Simulation summary

VTaSe4 [Cmmm], -0.75% uniaxial strain along [001] by PBE → density of electronic states g(E) within roughly 0.2 eV on either side of the Fermi level 0.689 states/eV per atom, spin polarisation in the vicinity of the Fermi level 72.42 %, maximum atom-resolved spin moment 1.565 μB, total energy per atom referenced to zero strain 0.233 meV/atom, axial stress under uniaxial loading (tensile positive) -0.450 GPa
Cs2SnGeBr6 [P4/mmm] by PET-MAD-S 1.6 (machine-learned potential) → formation energy per atom -1.41 eV atom⁻¹
AsSb6SiZr10 [P-31m] by WC → calculated VBM–CBM gap 0.00 eV
La2MgO6Zr [P2_1/c], under uniaxial strain of +0.75% in the [100] direction by MACE-MPA-0 (machine-learned potential) → V/N 13.7 A^3/atom
TiAgTeSe [R3m], at 8 GPa by LDA → calculated VBM–CBM gap 0.00 eV
trigonal Ge2Sb2Te5 by rev-vdW-DF2 → V/N 30.1 A^3/atom
ordered Nb4CrSn1.5Si1.5 [Fmm2] by PBE → V/N 17.3 A^3/atom
Ag3In [P-3m1], +2.4% biaxial strain parallel to (0001) by LDA → lowest zone-centre optic mode frequency (negative when imaginary) 56.91 1/cm